First-principles data

crystal, symmetry, system, method, remark, result
Al4C2SeS, I-4, "missing C atom (v(C)), site 2a at 0 0 0", r2SCAN with HSE06 band edges, further charges may be stable, PL band width W(300 K) for hole capture by the +1 state 0.41 eV
magnesioferrite (MgFe2O4), -, "(110) face, terminated by half a plane of O over half a plane of Fe, half a plane of O and MgFeO2", r2SCAN+U, -, m_loc of the uppermost Fe sites 3.57 μB
BaNd2CoO5 (011), Immm, terminated by half a plane of Ba over O, r2SCAN+U, 4f levels left out, E_CBM − ESS (lowest unoccupied surface state) 0.13 eV; half the trace of the surface stress tensor (tensile positive) 0.8 N/m
Ba2Pd4AgSb3 (112), P-4m2, terminated by PdSb over Ba2Pd2AgSb, DFT (r2SCAN), -, E_surf 0.70 J m-2
Pb2(BO3)Br, P321, "Pm on Pb's site, in the growth that favours it most", r2SCAN with HSE06 band edges, -, "E_f(q = +1, EF = E_VBM) -1.41 eV; E_f(q = 0, EF = E_VBM) 2.18 eV; E_f(q = -1, EF = E_VBM) 6.20 eV"
C10H8N6Se2Zn (130), Cmce, "terminated by H over H (out of HSe), C (out of C4H2N), C, CH (out of C4H2N), H, N, HSe, C3HN (out of C4H2N), N, C, C2H2N (out of C4H2N), H, N, Zn, N and HSe, from the bulk band edges", hybrid DFT (HSE06), -, EA 2.92 eV
AgCuAl2O4 (10-10), P-6m2, "terminated by AgO2 over 2 Al, from the bulk band edges", DFT (r2SCAN), -, EA 3.58 eV
α-quartz GeO2, -, "interstitial He (He(i)) diffusion, q = 0", RPA+ on r2SCAN's orbitals, this method missed its lab check, Em along [0 0 1] 0.16 eV
GaN, -, O–N defect pair (O(N)–N(i)), hybrid DFT (HSE06), O_N–N_i(-2) has rearranged away from the named sites, net spin magnetic moment ms at defect charge -2 0 μB
Cu2GaBS4, I-4, "(101) surface, ending in Cu over S, from the bulk band edges", DFT (r2SCAN), -, ionization potential 5.26 eV
Y2RhGa3 (20-1), Cm, terminated by Y over Ga, DFT (r2SCAN), -, WF 3.32 eV
double perovskite Ba2NiMoO6 (111), Fm-3m, "terminated by half a plane of Ni over BaO3, from the bulk band edges", r2SCAN+U, -, ionization potential 4.91 eV